Calculated properties

With DFT (LDA), we obtain for Re4Os5B in P-6m2 a shear modulus G of 247 GPa and an elastic modulus (E) of 620 GPa. With DFT (r2SCAN), we obtain for Cs3CI2 in R-3c a total magnetic moment per atom of 0.00 Bohr magnetons per atom. Calculations on Mn3ZnN in P21/m with DFT (r2SCAN) yield a ΔEf of -0.33 eV per atom. With AFQMC on cohesion (against r²SCAN+rVV10), we obtain for NaLiS in P4/nmm an AFQMC correction to E_coh of -0.01 eV per atom. With r²SCAN+U, we obtain for Na2FeIrO6 in R-3 (remark: the magnetic order is undecided) a total magnetic moment per atom of 0.30 Bohr magnetons per atom. Calculations on In2NbO3 in P21 with DFT (r2SCAN) yield a total magnetic moment per atom of 0.00 Bohr magnetons per atom. Calculations on Au2HfS3 in P-1 with r²SCAN+rVV10 yield a ΔEf of -0.89 eV per atom. With DFT (r2SCAN), we obtain for the (1 0 2) face of tulameenite (FePt2Cu) a work function Φ of 5.04 eV. Calculations on MgBeSi in F-43m with DFT (r2SCAN) yield an atomic volume of 15.0 Å³ per atom. With DFT (r2SCAN), we obtain for Er2LuC2 in P63/mmc a density ρ of 8.80 g/cm3, an energy relative to the most stable decomposition products of 9 meV per atom and a D(EF) of 0.29 per eV per atom. With r²SCAN+U, we obtain for SrMgHf2O6 in P21/m (spin-unpolarized) a density ρ of 7.22 g/cm3. With DFT (PBEsol), we obtain for SmS in Fm-3m an energy to promote an f electron to empty band states (Hubbard-I limit) of 6.1 eV. With DFT (r2SCAN), we obtain for Cu2Zn in Fm-3m a shear modulus G of 50 GPa and an elastic modulus (E) of 135 GPa. When Cu2Zn (phase not stated) is measured, the Young's modulus is 99.665 GPa (transverse vibrations). Calculations on W4Ge3 in P4/mmm with DFT (r2SCAN) yield a calculated band gap of 0.00 eV. Calculations on CrBe4H4 in I4/mmm with DFT (PBEsol) yield a total magnetic moment per atom of 0.00 Bohr magnetons per atom. With HSE06+D3, we obtain for Tl4In2Se5 in P21/c a ΔEf of -0.52 eV per atom. Calculations on Co2B in I4/mcm with DFT (r2SCAN) yield a shear modulus G of 134 GPa and an elastic modulus (E) of 346 GPa. With r²SCAN+rVV10, we obtain for MnPt2AsF3 in Imma a largest atomic magnetic moment of 3.41 μB, a μ0M of 0.00 T and a magnitude of the spin polarization at the Fermi level of 0.00 %. With r²SCAN+rVV10, we obtain for BiCu3SnS4 in P1 a density ρ of 5.67 g/cm3, an energy relative to the most stable decomposition products of 31 meV per atom, a crystal binding energy relative to isolated atoms of 3.77 eV per atom and a D(EF) of 0.41 per eV per atom. Calculations on TiMn in Pm-3m with DFT (r2SCAN) yield a bulk modulus B of 85 GPa. Calculations on Fe3RhO6 in Pna21 with r²SCAN+U yield a total magnetic moment per atom of 0.00 Bohr magnetons per atom. Calculations on Ag2NbSbO6 in C2/m with SCAN yield a calculated minimum direct band gap of 2.11 eV. With AMSET (on r²SCAN's bands), we obtain for Cd3In4Se9 in C2 (light: sun, lifetime: 1, gap: HSE06, bands: semilocal) an electron mobility μn in the solar cell of 290.5 cm²/(V s) and a hole mobility (μh) of the cell's absorber of 29.3 cm²/(V s). Calculations on Tl2Cd3Te4 in P-3m1 with r²SCAN+rVV10 yield a total magnetic moment per atom of 0.00 Bohr magnetons per atom. With DFT (r2SCAN), we obtain for CaZrO in P3m1 an atomic volume of 17.1 Å³ per atom. Calculations on the (2 0 -1) face of AlWO4 in C2/m with DFT (r2SCAN) yield a surface energy σ of 1.00 J/m2. With DFT (r2SCAN), we obtain for the (1 1 1) face of Ba4Be3Si20 in Pm-3n (alt. termination) a surface energy σ of 0.97 J/m2. Calculations on half-Heusler ZrNiSi with DFT (r2SCAN) yield a shear modulus G of 91 GPa and an elastic modulus (E) of 228 GPa. With DFT (r2SCAN), we obtain for Sr2Ag2O3 in Pmmn a ΔEf of -1.78 eV per atom. Calculations on Cr9Ga2Si in P42/mmc with DFT (r2SCAN) yield a density ρ of 6.85 g/cm3, an energy relative to the most stable decomposition products of 88 meV per atom, a crystal binding energy relative to isolated atoms of 3.49 eV per atom and a D(EF) of 0.58 per eV per atom. Calculations on NiIr2O5 in C2/c with r²SCAN+U yield a density ρ of 10.11 g/cm3, an energy relative to the most stable decomposition products of 166 meV per atom and a D(EF) of 0.18 per eV per atom. Calculations on SrTiC in P4/nmm with DFT (r2SCAN) yield an atomic volume of 22.3 Å³ per atom.